PBE+D3 predicts that Ba2In2Se5 in Pbca has a ΔHf of -1.28 eV per atom.
BEEF-vdW predicts that matlockite-type BiOCl has a ΔHf of -1.34 eV per atom. Experiment gives it a formation enthalpy of -369 kJ/mol (tetragonal).